Compound & Symmetry & System & Functional & Remark & Result & experiment \\
\hline
amorphous Ga-Zn oxide (Ga:Zn = 2:1) & - & Ga atom (neighbours O at 1.83, 1.84 and 1.97 Å; nearest metal Zn at 2.70 Å; 1.96 Å from the defect) with the most spin in its sphere at an O vacancy (charge +1; the missing O was bonded to 3 Ga; nearest metals Ga at 1.5 Å, Ga at 2.0 Å, Ga at 2.9 Å, Zn at 3.4 Å and Ga at 3.5 Å) & LAK on r2SCAN geometries & not checked against measurements; a learned potential made the glass; the isotropic part lacks core polarization; this form is never the stable one in HSE06 & ⁶⁹Ga Fermi-contact hyperfine constant 1085 MHz; ⁶⁹Ga principal HFCC (smallest in magnitude) 1019 MHz; ⁶⁹Ga hyperfine tensor eigenvalue of second-largest magnitude 1023 MHz; principal ⁶⁹Ga hyperfine coupling constant of largest magnitude 1214 MHz & - \\
silicon (100)-(2×1) surface with one NH2 group and one hydrogen atom per dimer and the groups lined up on one side of the row & - & band of the rock of NH2 bonded to Si (mixed with the rock of CH3 bonded to Si; 2 modes per cell) at the reacting site after the step N-H* + SiMe3(NMe2) → N-SiMe3* + HNMe2, cell covering 1.2 square nanometres & PBEsol & not checked against measurements; the product may have lower forms; rough, from few k-points & sum of the two in-plane components of the infrared intensity per cell 23 km/mol & - \\
TaCr2 & No. 227 & at the r2SCAN equilibrium geometry & LAK + Boltzmann transport with a constant mean free path & the same calculation in r2SCAN missed its lab check & ordinary Hall effect (OHE) coefficient at 295 K (weak field, negative for electrons) 0.777 ×10⁻¹⁰ m³/C & - \\
polar orthorhombic ZrO2 (No. 29) with Al on 6.25% of cation sites, filling adjacent cation planes perpendicular to the b axis one after another, and compensating vacancies on 1.56% of O sites & - & Zr30Al2O63 supercell, zero stress & PBEsol & - & mean static relative permittivity at constant strain 28.0; εa at fixed strain (static, long axis) 21.3; ε22(0), electronic plus ionic, at fixed strain 29.5; εcc(0) at fixed strain, c being the polar axis 33.1 & - \\
the reaction CH3N(CH2)CH2* → CH3N(CH)CH2* + H* on Al/Rh-terminated RhAl(110) & - & - & optB88-vdW//rev-vdW-DF2 & the same calculation in rev-vdW-DF2 missed its lab check & transition-state energy relative to the adsorbed reactant 0.89 eV & - \\
Pt2Si & No. 139 & (211) surface plane, outer planes as cut: Pt/Si/Pt/Pt at depths of 0.0/0.4/0.8/1.7 Å, axes: 4.0 × 4.0 × 6.0 Å & RPBE//rev-vdW-DF2 & not checked against measurements & work function 4.71 eV & Pt2Si (I4/mmm): work function = 5.6 eV \\
monoclinic ZrO2 & - & N interstitial defect, -1 charge state, on the oxygen site with 3 zirconium neighbors between 2.05 and 2.16 Å & r2SCAN & such values missed their lab check & O 1s EB(defective) − EB(pristine) in the initial-state picture for an atom 1.5 Å from the defect centre 1.54 eV; O 1s EB(defective) − EB(pristine) in the initial-state picture for an atom 2.5 Å from the defect centre -0.32 eV; initial-state chemical shift of the oxygen 1s binding energy, referenced to the perfect host, for the atom with the 3rd highest value among 3 distinct kinds located 2.7 Å from the centre of the defect -0.29 eV; initial-state O 1s core-level binding energy shift relative to the pristine crystal for an atom 2.7 Å from the defect center (2nd highest value among 3 inequivalent site types at that distance) -0.20 eV; initial-state O 1s core-level binding-energy shift relative to the perfect crystal (single atom 2.7 Å from the defect center, highest value among 3 inequivalent sites at that distance) -0.10 eV; O 1s EB(defective) − EB(pristine) in the initial-state picture for an atom 2.8 Å from the defect centre -0.19 eV & - \\
formation of CH2CCHC* and adsorbed atomic carbon from CH2C(C)CHC* on ruthenium (0001) precovered with O at an areal density of 9.8 at./nm² & - & 1.02 nm² of surface per periodic cell & r2SCAN+rVV10//rev-vdW-DF2 & the same calculation in rev-vdW-DF2 missed its lab check on clean surfaces' barriers; the barrier may be too high, as the path starts above the reactants' lowest state & difference in gas-referenced transition-state energy between the covered and clean surfaces (covered − clean) 2.53 eV & - \\
unsupported (001) nanosheet comprising 6 cationic layers of m-HfO2 (P21/c) & - & H2O adsorbed on both faces, 4 per 26 Å² on each & r2SCAN+rVV10 & not checked against measurements; some molecules are loosely bound and turn easily; sensitive to the arrangement of H & unsigned vacuum potential jump ΔV_vac between opposite faces 0.01 eV; ΔIP vs. bare film (bulk VBM reference, mean of both surfaces) -1.05 eV & - \\
breakup of the free negative ion WCl(NH2)⁻ into W(NH2) and Cl⁻ fragments & - & - & ωB97M-V//ωB97X-D3(BJ) & not checked against measurements; a ground state's spin is unsure & reaction energy for dissociation at 0 K 2.30 eV & - \\
gas-phase dissociation GeH2(py) → GeH(py) + H & - & py: pyridine & CCSD(T)//ωB97X-D3(BJ) & not checked against measurements & BDE(0 K) 2.92 eV & - \\
SiMe3(NHSiMe3) adsorbed on bare α-quartz SiO2(0001), closed by siloxane bridges & - & non-dissociative adsorption, θ = 0.70 nm⁻² & r2SCAN+rVV10 & - & nearest nonbonded approach of adsorbate H to surface Si 3.01 angstrom & - \\
single B atom adsorbed on monolayer MoS2 & - & - & rev-vdW-DF2 & the same calculation in r2SCAN+rVV10 missed its lab check on barriers; the adatom is metastable, as it's lower once it enters or rearranges the surface; it may sink or react before it hops & Ea for hopping along the fast-diffusion direction 0.385 eV & - \\
gaseous HfCp(NH2)3⁺ & - & doublet, cation of: triamido(cyclopentadienyl)hafnium & ωB97X-D3(BJ) & - & maximum bond angle θ(N-Hf-N) 110 ° & - \\
Σ67 [1-10](337) STGB in fcc Rh & - & - & r2SCAN & a lower structure may exist & site-to-nucleus distance of the largest interstitial site 2.08 angstrom & - \\
polar orthorhombic (Pca21) Hf0.5Zr0.5O2 with Ce on 12.5% of the cation sites & - & (001) film at +2% biaxial strain, one quasi-random Hf14Zr14Ce4O64 cell & r2SCAN+rVV10 & not checked against measurements & mean static relative permittivity at constant strain 28.1; static relative permittivity εr along the film normal at constant strain 29.8; mean optical dielectric constant 5.17; εa at fixed strain (static, long axis) 23.4; ε22(0), electronic plus ionic, at fixed strain 31.2; εcc(0) at fixed strain, c being the polar axis 29.8 & - \\
one K atom on free-standing monolayer 1T-TiS2 with two S vacancies, one in each face and as close as they can be & - & - & HSE06+rVV10 on r2SCAN+rVV10 geometries & the same calculation in r2SCAN+rVV10 missed its lab check; the empty opening is metastable; a site away from the opening is lower & binding strength at the deepest site, measured from the isolated atom (positive if bound) 3.16 eV; energy at the most stable site relative to an adatom on the pristine sheet 0.01 eV & - \\
bond-breaking step that turns adsorbed CH2N into adsorbed CH2 plus nitrogen adatom on Al/Co-terminated CoAl(110) & - & - & r2SCAN+rVV10//rev-vdW-DF2 & not checked against measurements; the slab's lower magnetic state isn't used & ΔE_rxn (species adsorbed separately) 0.10 eV & - \\
aqueous Y(OH)F(H2O)-OY(OH)2(H2O) + HF2⁻ reaction (Y–O cleavage, Y2O3 cluster model) & - & 3 additional explicit water molecules, 1 M etchant, pathway in which the metal first binds the incoming group & ωB97M-V/SMD//B3LYP-D4 & this method missed its lab check; rough, as its top isn't a saddle; the metal has fewer neighbors than in many solids, so may react far more easily than its film; the metal may hold too few waters; ωB97M-V's barriers on metals are below measured ones; forms with a further bridge, which can be much lower, were left out & Δ‡G at 25 °C (greatest increase from the reactants or any preceding local minimum) 45.9 kJ/mol; log10 of the Eyring rate constant per bond (s⁻¹) at 25 °C and 1 M etchant 4.7 & - \\
tungstenite (WS2) & No. 194 & H interstitial defect, 2H polytype, at the measured lattice, charge -1, Cs symmetry, local vibrational mode: the highest of 4, mainly a stretch of S-H & RPBE & rough, as the stretch pulls hard on its neighbours & harmonic wavenumber ν̃ 1336 cm⁻¹ & - \\
amorphous InGaZnO4 of low density (4.75 g/cm³) & - & Zn atom (neighbours O at 1.96, 1.97, 1.98 and 2.01 Å; nearest metal Zn at 2.89 Å; 5.02 Å from the defect) at an O vacancy (charge +1; the missing O was bonded to 2 In and 1 Ga; nearest metals Ga at 1.9 Å, In at 2.0 Å, In at 2.5 Å, Ga at 3.3 Å and In at 3.7 Å) & r2SCAN & not checked against measurements; a learned potential made the glass; the isotropic part lacks core polarization; this form is never the stable one in HSE06 & contact hyperfine coupling to the Zn-67 nucleus 11.5 MHz; smallest-magnitude ⁶⁷Zn A-tensor principal component 10.7 MHz; ⁶⁷Zn hyperfine coupling Ayy (intermediate-magnitude principal value) 10.8 MHz; ⁶⁷Zn HFC tensor principal value of greatest magnitude 13.0 MHz & - \\
the gas-phase dissociative electron attachment e⁻ + GaMe2(PH3) → GaMe2⁻ + PH3 & - & - & PBE0-D3(BJ)//ωB97X-D3(BJ) & not checked against measurements & thermodynamic energy threshold E_thr at 0 K -0.52 eV & - \\
Ta2C & No. 164 & Si incorporated on the Ta sublattice, chemical potentials bounded by the elemental phases or spontaneous vacancy formation, competing compounds not considered & r2SCAN & not checked against measurements & defect formation energy of dissolved Si, Ta-rich chemical potentials, bulk Si reference 3.15 eV; defect formation energy of dissolved Si, C-rich chemical potentials, bulk Si reference 2.05 eV & - \\
bare Cu(111) & - & reaction [CH3S]* + Ru(tmm)(CO)3 → [CH3S]Ru(tmm)(CO)2* + CO (Ru(tmm)(CO)3 = tricarbonyl(trimethylenemethane)ruthenium) at a full inhibitor layer of methanethiol (bound by MeSH → CH3S* + ½ H2; 6.1 per nm²), less one molecule per cell,, 1.48 nm² cell, gas at 10 Pa & transition-state theory on optB88-vdW//r2SCAN+rVV10 & not checked against measurements; an unconfirmed saddle; the separated products may be too high; with estimated vibrations & log10 of the net rate per site in s⁻¹ at 150 °C, for this reaction in the absence of competing ones -11.3; log10 of the net rate per site in s⁻¹ at 250 °C, for this reaction in the absence of competing ones -9.3; log10 of the net rate per site in s⁻¹ at 350 °C, for this reaction in the absence of competing ones -7.9 & - \\
neutral THF loss from gaseous TaCl5(thf) upon electron attachment to give TaCl5⁻ & - & thf: tetrahydrofuran & ωB97M-V//ωB97X-D3(BJ) & not checked against measurements & thermodynamic energy threshold E_thr at 0 K -1.58 eV & - \\
diamond-cubic Ge & No. 227 & N at a substitutional site, defect charge of -1 & r2SCAN & sensitive to a small gap between the defect's levels & stretching force constant between nitrogen and each of its 4 nearest germanium atoms 1.9 eV/Å² & - \\
amorphous In-Zn-O with In:Zn = 1:5 & - & O atom (bonded to 4 Zn; 1.91 Å from the defect) at an O vacancy (charge +2; the missing O was bonded to 4 Zn; nearest metals Zn at 1.7 Å, Zn at 2.1 Å, Zn at 2.9 Å, Zn at 2.9 Å and Zn at 3.0 Å) & HSE06 on r2SCAN geometries & such values missed their lab check; a learned potential made the glass & ¹⁷O C_Q 2.19 MHz & - \\
an O vacancy near the interface of amorphous ZrO2 on amorphous Al2O3 & - & 0.5 Å into the amorphous Al2O3 from interface 2, at a site bonded to 2 Al + 1 Zr & TASK & one site in one model; the same calculation in HSE06 missed its lab check & E(+1/0) − EV, with EV of amorphous ZrO2 3.03 eV & - \\
the gas-phase dissociation LaMe2 → LaMe + CH3 & - & - & r2SCAN-D4//ωB97X-D3(BJ) & not checked against measurements & BDE(0 K) 2.41 eV & - \\
a Ge vacancy near the interface of pseudomorphic Si0.75Ge0.25 on Si(001) & - & 2.1 Å into the Si0.75Ge0.25 from interface 1, at a site bonded to 4 Si & HSE06 & one site in one model; a nearby site is lower; a lower state of another sort isn't counted; this method missed its lab check & optical (vertical) defect level for charge 0 → -1, referenced to the valence band edge of Si0.75Ge0.25 0.70 eV; reorganization energy in the final charge state, q = 0 → -1 0.20 eV; optical (vertical) defect level for charge -1 → 0, referenced to the valence band edge of Si0.75Ge0.25 0.19 eV; reorganization energy in the final charge state, q = -1 → 0 0.31 eV; mass-weighted structural difference between the equilibrium geometries in charge states 0 and -1 7.0 amu^½ Å & - \\
3C-SiC & No. 216 & Ru incorporated on the Si sublattice, charge-neutral & PBEsol (partly with r2SCAN force constants) + T-matrix and Boltzmann transport & the same calculation in r2SCAN missed its lab check; may not be converged in the phonon mesh; from a small supercell, whose images affect the defect strongly & n_defect for a 10% reduction in κL at 300 K 1.9e+18 per cm³; n_defect for a 50% reduction in κL at 300 K 6e+19 per cm³ & - \\
wurtzite GaN & P63mc & F on N's site next to a vacancy of Ga, charge -1, atom: F with 3 Ga at 2.06 to 2.09 Å, part of the defect & PBEsol ΔSCF on r2SCAN geometries & such values missed their lab check, which had only other elements & F 1s binding energy minus that of fluorine substituting for nitrogen in charge state +2 -1.15 eV & - \\